First-principles data

Ti₂CN (Pmmn), (010)-oriented surface, 4.2 Å thick | PBEsol | WF: 3.19 eV
Bi2Sb4Te9 (Cm), sheet, 2 layers | MACE-MPA-0+D3(BJ) (machine-learned potential) | cleavage energy Ecl: 0.50 J/m²
zinc telluride ZnTe | PBE | conduction-band effective mass: 0.08 m_e [expt.: electron mass 0.124 m_e (conduction band edge)]
Sb2Te3 (R-3m), sheet, 1 layer | PBE+D3(BJ) | calculated energy gap: 0.75 eV [expt.: bulk Sb2Te3 (rhombohedral, R-3m): band gap 0.3 eV]
In6TeSSe4 (Cm) | PBE+D3(BJ) | conduction-band effective mass: 0.08 m_e
zirconium titanium nitride ZrTiN (Pmn2₁), (100)-oriented surface, 6.4 Å thick | PBE | WF: 3.07 eV
MgCdTe2 (P3m1), (11-20) surface, 9.2 Å film | PET-OMat-S (machine-learned potential) | surface energy γ: 0.21 J/m²
ordered MoS₁.₅Te₀.₅ (Cm), 2D slab, number of layers: 2 | HSE06@PBE | ionization potential: 5.29 eV
YAl3N4 (C2/m), (100) surface, 14.8 Å film | HSE06@PBE | calculated energy gap: 2.21 eV
HfSSe (P3m1), 2D slab, number of layers: 4 | LDA (remark: doubtful) | ionization potential: 5.83 eV
MoSTe, P substituting for S in a sheet, 14.3% P | SCAN (remark: doubtful) | ionization potential: 4.50 eV
ordered Ga₀.₅Al₀.₅P₀.₅Sb₀.₅ (R3m), (11-20)-oriented surface, 8.2 Å thick | PBE | ionization potential: 4.87 eV
ordered Hg₀.₄Zn₀.₆S (R3m), (11-20)-oriented surface, 5.9 Å thick | PET-OMat-S (machine-learned potential) | surface energy γ: 0.25 J/m²
copper gallium telluride CuGaTe₂ (R-3m), Ag at the Cu position (Ag_{Cu}), 1 in every 7 substituted | PBE | electronic density of states near the Fermi level (within about 0.4 eV): 0.548 states/eV per atom
intermetallic TaRe (Cmmm), Sc at the Ta position (Sc_{Ta}), 1 in every 16 substituted | LDA | lattice constant a: 3.146 angstrom | b-axis lattice constant: 4.512 angstrom | lattice constant c: 4.402 angstrom | mean distance between the dopant and its 8 nearest neighbours: 2.746 angstrom | atomic volume change ΔΩ/Ω0: 0.056 %
intermetallic Li₅Mg (P-6m2), (11-20)-oriented surface, 9.2 Å thick | PET-OMAD-S (machine-learned potential) | surface energy γ: 0.52 J/m²
yttrium scandium nitride YSc₄N₅ (R-3m), C at the N position (C_{N}) (site 2 of 3), 1 in every 15 substituted | PBE | calculated occupied-unoccupied gap: 0.000 eV
ZrTiSn2S8 (P3m1) | PBE+D3(BJ) | lattice constant a: 3.592 angstrom | lattice constant c: 22.86 angstrom
ordered Ga₀.₇₅Al₀.₂₅P₀.₅As₀.₅ (P1), Zn at the Al position (Zn_{Al}), 1 in every 4 substituted | r²SCAN | substitutional energy: 1.34 eV
zirconium titanium nitride Zr₂TiN₃ (P-3m1) | PBEsol | electronic density of states near the Fermi level (within about 0.4 eV): 0.346 states/eV per atom
rock-salt LuBi (Fm-3m), (001) surface, 9.2 Å film | r²SCAN | electronic density of states near the Fermi level (within about 0.2 eV): 0.095 states/eV per atom
zirconium oxide ZrO₂ (Pca2₁) | PBE (remark: doubtful: it includes the strain energy of another functional's geometry) | E_f: -3.43 eV/atom [expt.: ZrO2 (monoclinic, P21/c): formation enthalpy -258.5 kcal/mol (298 K)]
indium antimonide InSb, slab model of the (110) surface, approx. thickness 9 Å, N instead of the outermost Sb | PBE | WF: 4.54 eV
4H-C, (0001)-oriented surface, hydrogen-terminated film, 4.1 Å thick | r²SCAN | ionization potential: 4.11 eV
B2AsSb (R3m), (11-20) surface, 3.5 Å film | HSE06 | calculated direct gap Eg,dir: 2.179 eV
Si₆C₅Ge (R3) | PBE0 | calculated largest gap near EF: 2.966 eV | calculated occupied-unoccupied gap: 2.966 eV
In4TeSeS2 (P3m1), Bi substituting for Se, 1 in 4 | MACE-MPA-0 (machine-learned potential) (remark: doubtful: it includes the strain energy of another functional's geometry) | substitutional energy: 1.60 eV
SnSSe (Imma), (110) surface, 10.6 Å film | r²SCAN | surface energy γ: 0.33 J/m²
intermetallic YIrAl (Imma) | WC | E_f: -0.86 eV/atom
HfZrO4 (P21), (001) surface, 10.6 Å film | PBEsol | electron affinity: 0.98 eV
CsKS3 (Cmc21) | SevenNet-l3i5 (machine-learned potential) | E_f: -0.83 eV/atom
ordered AcOBr₀.₇₅Cl₀.₂₅ (I4mm) | PBE0 | calculated energy gap: 6.30 eV